compound	symmetry	case	method	result	measured
SnPb3S4	Cmmm	-	DFT (PBEsol)	lattice constant a 8.295 Å; lattice constant b 11.73 Å; lattice constant c 4.147 Å; density 7.149 g/cm³; mean distance to the nearest neighbour 2.915 Å	-
BaFe4Sn2	I4/mcm, no. 140	-	DFT (PBE)	volume 19.4 Å³ per atom	-
manganese monosulfide	P63/mmc, no. 194	-	DFT (PBEsol)	longitudinal speed of sound in a polycrystal 5.056 km/s; transverse speed of sound in a polycrystal 3.552 km/s; elastic Debye temperature 483.2 K	MnS (Fm-3m): Debye temperature 299 K (diffraction, divalent-ion scattering factors, X-ray Debye-Waller factors)
CsRbCd2F6	Fm-3m	+2% uniaxial strain along [111]	DFT (PBE)	theoretical smallest direct gap 3.178 eV	-
B5P3N2	R3m, no. 160	-	PET-OMAD-S (machine-learned potential)	bulk modulus 202 GPa	-
Cs2HgTe	Fm-3m, no. 225	-	vdW-DF-C09	formation energy -0.91 eV per atom	-
ordered W0.75Mo0.25	R-3m, no. 166	(11-20) in-plane biaxial strain of +1.2%	DFT (PBE)	volume 16.3 Å³ per atom	-
Hf2MnNi	P4/mmm, no. 123	-	DFT (PBE)	formation energy -0.32 eV per atom	-
CoPt2Si6	Immm, no. 71	-	PET-OMat-S (machine-learned potential)	shear modulus (Hill average) 30.38 GPa; Young's modulus (Hill average) 85.53 GPa; Poisson's ratio (Hill average) 0.408; longitudinal speed of sound in a polycrystal 5.079 km/s; transverse speed of sound in a polycrystal 2.003 km/s; elastic Debye temperature 273.7 K	-
VReS2Te2	P-6m2, no. 187	-	LDA (VWN)	density of states within about 0.2 eV of the Fermi level 0.508 states/eV per atom	-
Ge5C3	Pmm2	-	GFN1-xTB (tight binding)	bulk modulus 121 GPa	-
Al2GaSb2As	P3m1, no. 156	-	PET-OMat-S (machine-learned potential)	lowest optical phonon at the zone centre (negative if imaginary) 44.71 cm⁻¹	-